Computed values

clean TiN(100) surface, reaction Hf(NMe2)4 → C8H23HfN4* + H* (by C-H scission, on the surface's metal atoms; Hf(NMe2)4 = tetrakis(dimethylamido)hafnium) at a full inhibitor layer of 3-hexyne (bound by hexyne → C6H9* + ½ H2; 2.8 per nm²), 1.78 nm² of surface per supercell by optB88-vdW//r2SCAN+rVV10 (remark: not checked against measurements; from a constrained structure, not a true saddle) => ΔE_TS (vs. separated reactants) 0.67 eV, change in transition-state energy on inhibition, inhibited minus uninhibited, most favourable site on each surface 2.45 eV